DFT results

formula  space group  system  theory  remark  formation enthalpy [eV/atom]  experiment
Sn2ZnO3  Pmmn  -  rVV10  -  -1.32  -
NaLiZnTe<sub>2</sub>  No. 156  -  GGA-PBEsol  -  -0.74  -
Ta3V2Si  Cmmm  -  OFR2  doubtful: it includes the strain energy of another functional's geometry  -0.16  -
AgInBi  No. 71  -  MS1  doubtful: it includes the strain energy of another functional's geometry  0.02  -
RuPtZnAl  No. 216  -  DFT-LDA  doubtful: it includes the strain energy of another functional's geometry  -0.62  -
Ni<sub>3</sub>InBi  No. 187  -  DFT-LDA  doubtful: it includes the strain energy of another functional's geometry  0.12  -
AlAsO<sub>4</sub>  No. 4  -  r2SCAN+D4  -  -2.17  AlAsO4 (P3121): formation enthalpy -1431.1 kJ/mol (298.15 K)
Au2Cu2Sn  P4/mbm  -  GGA-PBEsol  -  -0.04  -
MgTiAu<sub>4</sub>  No. 123  -  SevenNet-l3i5 (machine-learned potential)  -  -0.47  -
Mg<sub>8</sub>Ru<sub>3</sub>RhIr<sub>2</sub>Au<sub>2</sub>  No. 6  -  PET-OMAD-S (machine-learned potential)  -  -0.16  -
Pd<sub>2</sub>Au<sub>2</sub>Al  No. 139  -  r2SCAN+SOC  doubtful: it includes the strain energy of another functional's geometry  -0.51  -
SnZrBr6  C2/m  sheet, 1 layer  DFT-LDA  doubtful: it includes the strain energy of another functional's geometry  -1.40  -
PtSSe  Pm  sheet, 1 layer  r2SCAN+D3(BJ)  -  -0.38  -
B<sub>5</sub>N<sub>4</sub>P  No. 119  -  HSE  doubtful: it includes the strain energy of another functional's geometry  -0.82  -
CoPt<sub>2</sub>Cu  No. 160  -  r²SCAN  -  -0.03  -
Hf<sub>2</sub>ZrS<sub>3</sub>Se<sub>3</sub>  No. 146  -  PET-OMat-S+D3(BJ) (machine-learned potential)  -  -1.52  -